* Y8InSe4 (I4/m), (101) surface, 11.3-Å-thick slab: HSE06 calculated E_g 0.00 eV
* TiRu3Al2 (Cmmm), (010) surface, 6.3-Å-thick slab: r2SCAN+rVV10 density of electronic states g(E) within roughly 0.2 eV on either side of the Fermi level 0.783 states/eV per atom
* LaYBi (P4/nmm): LDA density of electronic states g(E) within roughly 0.2 eV on either side of the Fermi level 1.010 states/eV per atom
* Ti2TaB6 (P6/mmm), substitutional C impurity at the B site, 1-in-18 replacement: r2SCAN+SOC (remark: doubtful) substitution energy 2.13 eV
* Ti2PdCu2Zn2 (R-3m): PET-OMat-S (machine-learned potential) E_f -0.23 eV per atom
* Ba4BiSe2 (I41/amd), neutral missing Bi atom, 28-atom supercell: HSE06 (remark: doubtful: the average over energy may be far from the value at the Fermi level itself, and can even change the other way) density of electronic states g(E) within roughly 0.4 eV on either side of the Fermi level 0.693 states/eV per atom
* Ti6ZnAl (Pm-3): SevenNet-0 (machine-learned potential) mean atomic volume 16.4 Å^3/atom
* Fe4CoSi, (101) surface slab, thickness: approx. 11 Å, indexing: ordered cell, substitution: Ni for outermost Fe: AM05 WF 4.27 eV
* FeVP2O8F2 (P-1), neutral missing F atom, 28-atom supercell: HSE06 (remark: doubtful) calculated largest gap near E_F 2.207 eV
* SnSTe (Imma), neutral missing Sn atom (6-fold site), 36 atoms per supercell, pure elements as reference: r2SCAN formation enthalpy 2.04 eV
* Sn2Ge3Se2Te3 (R3m): SCAN (remark: doubtful: it includes the strain energy of another functional's geometry) E_f -0.15 eV per atom
* ordered Hf0.25Ti0.75O2 (Cm), neutral missing O atom (site 1 of 8), 36-atom supercell: PBEsol (remark: doubtful: the moment doesn't fit the electron count, so bands are partly filled on this k-mesh) net spin magnetization integrated over the cell 0.667 μ_B, maximum atom-resolved spin moment 0.115 μ_B
* TiVO4 (Pca21), Fe substituting for V, 1 in 8: PBE0 (remark: doubtful: the cells may differ in a second way, such as a distortion that only some of them made, so their differences needn't come from the stated change) calculated largest gap near E_F 3.202 eV, calculated energy of the lowest unoccupied state relative to the highest occupied state 3.202 eV
* TaNb2WS8 (Pmm2), substitutional As impurity at the S site (next to 1 Nb and 2 Ta), 1-in-16 replacement: rev-vdW-DF2 (remark: doubtful: it includes the strain energy of another functional's geometry) substitution energy 2.47 eV
* TaCo3Al2 (P4/mmm): r2SCAN (remark: doubtful: the average over energy may be far from the value at the Fermi level itself, and can even change the other way) density of electronic states g(E) within roughly 0.4 eV on either side of the Fermi level 0.505 states/eV per atom
* Sr6TeS4Se (C2/m): r2SCAN directionally averaged hole effective mass (harmonic mean) 0.546 m₀, E_mix (ref. Sr6S5Se and Sr6Te5Se, both C2/m) 28.48 meV/atom